Simulation summary

PBEsol on r2SCAN geometries gives a single interstitial Mn atom in a-HfSiO4 (+4 charge state, Fermi level at the middle of the gap, averaged over supercells using the most stable site in each) (remark: not checked against measurements; a learned potential made the glass; charge or spin leaves the guest in some cells) an E_sol (ref. bulk Mn) of 4.04 eV and a solution energy relative to an isolated Mn atom of -0.52 eV.
RPBE on rescaled r2SCAN geometries gives one O atom captured by the Nb monovacancy in columbium carbide [Fm-3m, #225] (O coordinated to 5 Nb, host C in off-lattice positions, vacancy formation energy included, O referenced to O2 gas and removed Nb to elemental Nb) (remark: not checked against measurements; the defect's cell may have distorted, which slightly raises its energy) a heat of solution without zero-point correction of 2.40 eV and an impurity solution energy after r2SCAN zero-point correction of 2.41 eV.
DFT (r2SCAN) gives one Br atom captured by the Al monovacancy in titanium trialuminide [I4/mmm, #139] (lowest-energy Al site, Br coordinated by 4 Ti and 8 Al, vacancy formation energy included, Br referenced to Br2 gas and Al to the pure element) (remark: not checked against measurements) a heat of solution without zero-point correction of 1.98 eV and a heat of solution with zero-point correction of 2.00 eV.
PBEsol on rescaled r2SCAN geometries predicts that the point defect P(i) in titanium disilicide [Cmcm, #63] (P at its most stable position, relative to P2 gas) (remark: not checked against measurements; the lowest interstitial has a host atom off its site, which may take a high barrier to reach; in the undisturbed crystal it would dissolve less, bind to vacancies more strongly and perhaps move faster) has a heat of solution without zero-point correction of 3.20 eV and an impurity solution energy after r2SCAN zero-point correction of 3.23 eV.
PBEsol on r2SCAN geometries predicts that the point defect Ag(Ir) in iridium monosilicide [Pnma, #62] (remark: not checked against measurements) has an Ag impurity formation energy, referenced to bulk Ag and bulk Ir of 1.36 eV.
RPBE on r2SCAN geometries gives the point defect Pd(i) in tantalum(IV) carbide [Fm-3m, #225] (remark: not checked against measurements; it pushes an atom of C off its site) a solution energy of Pd relative to bulk Pd of 8.29 eV.
DFT (r2SCAN) gives an extra Ru atom in amorphous MgAl2O4 (charge 0, mean over cells' lowest sites) (remark: not checked against measurements; a learned potential made the glass) an E_sol (ref. bulk Ru) of 4.35 eV and a solution energy relative to an isolated Ru atom of -1.92 eV.
RPBE on r2SCAN geometries gives the point defect Al(Si) in niobium disilicide [P6222, #180] (remark: not checked against measurements) an Al impurity formation energy, referenced to bulk Al and bulk Si of 0.20 eV.
PBEsol on r2SCAN geometries gives the point defect Ca(Al) in rhodium aluminide [Pm-3m, #221] (remark: not checked against measurements) a Ca impurity formation energy, referenced to bulk Ca and bulk Al of 2.01 eV.
r2SCAN+rVV10 on rescaled r2SCAN geometries predicts that O trapped at a vacancy of C in Mo2C [Pbcn] (O next to 6 Mo, including the vacancy's formation, O taken from O2 gas, removed C referred to the pure element) (remark: not checked against measurements) has a heat of solution without zero-point correction of -0.88 eV and an impurity solution energy after r2SCAN zero-point correction of -0.86 eV.
r2SCAN+rVV10 on rescaled r2SCAN geometries gives one P atom captured by the Au monovacancy in gold dialuminide [Fm-3m, #225] (P uptake from PH3 with H2 evolution, at a site bordered by 8 Al, counting the cost of creating the vacancy by moving one Au to its elemental phase) (remark: not checked against measurements) a heat of solution without zero-point correction of 0.73 eV and an impurity solution energy after r2SCAN zero-point correction of 0.52 eV.
optB86b-vdW on r2SCAN geometries gives Co on Si's site in TiSi [Pnma] (rich limits set by the pure elements or spontaneous vacancies, ignoring other compounds) (remark: not checked against measurements) a Co impurity formation energy in the Ti-rich limit, referenced to bulk Co of -0.46 eV and a Co impurity formation energy in the Si-rich limit, referenced to bulk Co of 1.09 eV.
RPBE on r2SCAN geometries predicts that interstitial Sb in Ti5Si3 [P63/mcm] (remark: not checked against measurements; it pushes an atom of Si off its site) has a solution energy of Sb relative to bulk Sb of 0.65 eV.
r2SCAN+rVV10 gives one triplet O2 molecule in amorphous Si52N56H16 (a model of Si-rich SiN:H at 13 at.% H concentration) (guest in the most stable position of one cell, its centre 2.04 Å from the nearest atom of the empty glass, nearest guest–host pair O–H at 2.13 Å) (remark: not checked against measurements; the glass is a bond-switching model; the search can miss sites where the gas takes an electron or reacts) a dissolution energy (referenced to the free gas, negative if favorable) of 0.05 eV and a zero-point correction to the dissolution energy of 0.04 eV.
PBEsol on r2SCAN geometries gives Os on N's site in TaN [P-6m2] (rich limits set by the pure elements or spontaneous vacancies, ignoring other compounds) (remark: not checked against measurements; may not be converged with the cell's size) an Os impurity formation energy in the Ta-rich limit, referenced to bulk Os of 9.56 eV and an Os impurity formation energy in the N-rich limit, referenced to bulk Os of 12.23 eV.
DFT (r2SCAN) gives the point defect Pd(Nb) in niobium diboride [P6/mmm, #191] (remark: not checked against measurements; the ideal crystal is unstable in this method) a Pd impurity formation energy, referenced to bulk Pd and bulk Nb of 2.95 eV.
RPBE on r2SCAN geometries predicts that Au on V's site in V2AlC [P63/mmc] (remark: not checked against measurements) has an Au impurity formation energy, referenced to bulk Au and bulk V of 3.13 eV.
DFT (r2SCAN) predicts that Os on Zr's site in ZrB2 [P6/mmm] (rich limits set by the pure elements or spontaneous vacancies, ignoring other compounds) (remark: not checked against measurements; may not be converged with the cell's size) has an Os impurity formation energy in the Zr-rich limit, referenced to bulk Os of 5.34 eV and an Os impurity formation energy in the B-rich limit, referenced to bulk Os of 2.14 eV.
DFT (r2SCAN) gives a single interstitial Ni atom in a-Nb2O5 (charge state 0, averaged over the lowest-energy site in each cell) (remark: not checked against measurements; a learned potential made the glass; charge or spin leaves the guest in some cells; an electronic state is unsure) an E_sol (ref. bulk Ni) of 1.03 eV and a solution energy relative to an isolated Ni atom of -3.57 eV.
RPBE on r2SCAN geometries gives the point defect Pt(Mo) in molybdenum mononitride [Pnma, #62] (rich limits from the elemental reference phases or the onset of spontaneous vacancy formation, neglecting secondary compound phases) (remark: not checked against measurements; the perfect host can distort, which makes this less sure) a Pt impurity formation energy in the Mo-rich limit, referenced to bulk Pt of 3.70 eV and a Pt impurity formation energy in the N-rich limit, referenced to bulk Pt of 3.26 eV.
PBEsol on r2SCAN geometries predicts that a single interstitial Mo atom in a-TeO2 (charge state 0, averaged over the lowest-energy site in each cell) (remark: not checked against measurements; a learned potential made the glass) has an E_sol (ref. bulk Mo) of -1.92 eV and a solution energy relative to an isolated Mo atom of -9.03 eV.
optB86b-vdW on r2SCAN geometries predicts that the point defect Sc(i) in Ta4N5 [I4/m, #87] (remark: not checked against measurements) has a solution energy of Sc relative to bulk Sc of -1.87 eV.
optB86b-vdW on r2SCAN geometries gives Li on Hf's site in HfB2 [P6/mmm] (remark: not checked against measurements; may not be converged with the cell's size) a Li impurity formation energy, referenced to bulk Li and bulk Hf of 2.64 eV.
RPBE on r2SCAN geometries gives the point defect Be(Zr) in zirconium [P63/mmc, #194] (remark: not checked against measurements) a solution energy of Be relative to bulk Be of 0.76 eV.